Calculations on the band of the Si-H stretch of SiH2 bonded to N and O (the higher in wavenumber of 2 such; one mode per cell) at the reacting site before the step O-SiH2(NEt2)* + H2O → O-SiH2(OH)* + HNEt2 (earlier: SiH2(NEt2)2 binds at O-H and loses NEt2 as HNEt2) on amorphous InGaZnO$_{4}$ surface with 6.9 OH groups per nm² (cell area 1.2 nm²) with PBEsol (remark: not checked against measurements; one small patch, and a learned potential made the glass) yield an infrared intensity per cell for polarization perpendicular to the surface of 1.0 km/mol.

With r²SCAN+rVV10, we obtain for a lone Zr ad-atom directly on TiC(100), with no layer in between a nearest-neighbour distance to C at the saddle point for the most facile hop of 1.97 Å, a saddle-point height over the outermost atom of the clean surface, lowest-energy hopping path of 2.01 Å, a Bader charge at the saddle point of the lowest-barrier hop of 0.85 e and a magnitude of the adatom's Hirshfeld magnetic moment (spin only) at the easiest hop's transition state of 1.40 μ_B.

With HSE06, we obtain for F_O in amorphous In-Ga-Zn-O (In:Ga:Zn = 2:1:3) (average over sites) (remark: a learned potential made the glass; not checked against measurements; a lower hop is often missed; one hop doesn't show how mobile it is) a lowest F hopping barrier, q = +1 of 1.76 eV.

Calculations on the reaction Si-CH3 + H2S → Si-SH + CH4 of one molecule with one Si-CH3 bond in methyl-terminated OSG (SiCOH) with Me/Si ≈ 0.33 (Si$_{30}$C$_{10}$O$_{55}$H$_{30}$ cell) (lowest among the bonds of this kind examined) with rev-vdW-DF2 on r²SCAN+rVV10 geometries (remark: the same calculation in r2SCAN+rVV10 missed its lab check on reaction energies; the glass is a bond-switching model) yield a ΔE$_{rxn}$ (vs. free molecule + empty glass, by-product removed to the gas phase, negative = favourable) of -0.64 eV.

Calculations on the reaction Ir(acac)(CO)2* → Ir(acac)(CO)* + CO* on Ir(111) precovered with 3.7 NH per nm² (1.61 nm² cell, acac: acetylacetonate) with r²SCAN+rVV10//rev-vdW-DF2 (remark: the same calculation in rev-vdW-DF2 missed its lab check on clean surfaces' barriers; the layer has a lower arrangement that the search missed; the search may have missed a lower arrangement of the layer) yield a barrier height from the adsorbed reactant to the transition state of 0.75 eV, a transition-state energy referenced to the vapor-phase reactant of -2.43 eV and a TS energy shift, covered minus clean surface, gas-referenced of 0.78 eV.

With RPBE on r²SCAN geometries, we obtain for aluminum diffusing by the vacancy mechanism in RuSi (Pm-3m, No. 221) (occupying the Ru lattice site, associated with a missing Ru atom) (remark: not checked against measurements; an upper bound; activation energies built on it missed their lab check) a migration energy for three-dimensional diffusion of 3.46 eV and a highest saddle-point energy for solute jumps, relative to the most stable solute–vacancy pair of 1.18 eV.

Calculations on an O atom (neighbours In at 2.12 Å (which has 5 O), In at 2.18 Å (5 O), In at 2.19 Å (5 O), In at 2.23 Å (6 O); 2.71 Å from the defect) at an O vacancy (charge +2; the missing O was bonded to 2 In, 1 Ga and 1 Zn; nearest metals In at 2.3 Å, In at 2.5 Å, Ga at 2.5 Å, Zn at 2.5 Å and In at 3.3 Å) in amorphous oxide with a metal composition of In:Ga:Zn = 1:2:1 with r²SCAN (remark: such values missed their lab check; a learned potential made the glass) yield a NQCC C_Q for ¹⁷O of -1.32 MHz and an EFG asymmetry parameter η of 0.31.

Calculations on layered hexagonal (held flat) AlN with Mg on 12.5% of the cation sites and Zr on 12.5% of the cation sites, with the dopants filling adjacent basal planes in turn (stress-free, Al36Mg6Zr6N48 cell) with r²SCAN+rVV10 yield a CN_eff(Mg) of 4.3, a mean bond length of magnesium atoms of 2.001 Å, a CN_eff(Al) of 4.7, a mean bond length of aluminum atoms of 1.990 Å, a CN_eff(Zr) of 4.6 and a mean bond length of zirconium atoms of 2.048 Å.